DFT results

Task: estimate the PBEsol ΔSCF on r²SCAN+rVV10 geometries result for a surface Hf atom (bonded to 5 O and N, and to O of the adsorbate; 1.2 Å below the adsorbate-free surface's top heavy atom) beside the adsorbed product of the step N-H* + MoO2Cl2 → N-MoO2Cl* + HCl on aminated (001)-oriented monoclinic HfO2 with surface densities of 3.8 nm⁻² for bridging NH2 and 3.8 nm⁻² for bridging OH (surface coverage 0.95 nm⁻²) (remark: its lab check passed, but had no case like this; the surface is metastable, as it has a lower form; the product may have lower forms; less sure for a transition metal in a compound).
Answer: Hf 4f7/2 BE shift from the substrate signal -0.29 eV

Task: estimate the PBEsol ΔSCF on r²SCAN+rVV10 geometries result for a Hf atom (in Cl2Hf; bonded to 2 Cl, and to 2 O of the surface) of the adsorbed product of the step O-H* + O-HfCl3* → (O)2HfCl2* + HCl (earlier: HfCl4 binds at O-H and loses Cl as HCl) on (101)-oriented α-cristobalite SiO2 with a single-silanol surface concentration of 4.9 × 10¹⁴ cm⁻² (surface coverage 0.61 nm⁻²) (remark: not checked against measurements; the product may have lower forms; less sure for a transition metal in a compound).
Answer: Hf 4f7/2 chemical shift referenced to the hafnium atom bonded to 4 Cl in the free HfCl4 molecule -0.98 eV